| Formula | Symmetry | Case | Theory | Result |
|---|---|---|---|---|
| Ta4Co7Ag intermetallic | R-3m | under uniaxial strain of -2% in the [1-100] direction | PBEsol+DMFT | largest lasting magnetic moment of any d shell in the paramagnetic regime 0.345 Bohr magnetons; maximum equal-time d-shell moment 1.508 Bohr magnetons; quasiparticle mass enhancement factor m*/m_b 1.419 |
| WNi7 intermetallic | P-6m2 | +3% strain along [1-100], no Poisson relaxation | PBEsol+DMFT | largest lasting magnetic moment of any d shell in the paramagnetic regime 0.331 Bohr magnetons; maximum equal-time d-shell moment 1.051 Bohr magnetons; quasiparticle mass enhancement factor m*/m_b 1.704 |
| TiAlCu3 intermetallic | R-3m | R-3m ordering, 57% unlike pairs | PBEsol+DMFT | largest lasting magnetic moment of any d shell in the paramagnetic regime 0.476 Bohr magnetons; maximum equal-time d-shell moment 1.716 Bohr magnetons; quasiparticle mass enhancement factor m*/m_b 1.320 |
| CrCo7 intermetallic | P4/mmm | - | PBEsol+DMFT | largest lasting magnetic moment of any d shell in the paramagnetic regime 0.893 Bohr magnetons; maximum equal-time d-shell moment 2.109 Bohr magnetons; quasiparticle mass enhancement factor m*/m_b 1.878 |
| iron carbide Fe3C | P6322 | ε_biax = -1.5% in the (0001) plane | PBEsol+DMFT | largest lasting magnetic moment of any d shell in the paramagnetic regime 0.991 Bohr magnetons; maximum equal-time d-shell moment 2.011 Bohr magnetons; quasiparticle mass enhancement factor m*/m_b 2.371 |
| RuIr2AgCu4 intermetallic | R-3m | - | PBEsol+DMFT | largest lasting magnetic moment of any d shell in the paramagnetic regime 0.541 Bohr magnetons; maximum equal-time d-shell moment 1.629 Bohr magnetons; quasiparticle mass enhancement factor m*/m_b 1.186 |
| B2 AlFe | - | under uniaxial strain of -1% in the [110] direction | PBEsol+DMFT | largest lasting magnetic moment of any d shell in the paramagnetic regime 0.574 Bohr magnetons; maximum equal-time d-shell moment 1.721 Bohr magnetons; quasiparticle mass enhancement factor m*/m_b 1.733 |
| Mn4PdPtNi4 intermetallic | P4/m | - | PBEsol+DMFT | largest lasting magnetic moment of any d shell in the paramagnetic regime 3.598 Bohr magnetons; maximum equal-time d-shell moment 3.746 Bohr magnetons |